FePt, (110) film, about 8 Å thick, with Ni for the outermost Fe by DFT (PBE) => magnetization M 1.12 Bohr magnetons per atom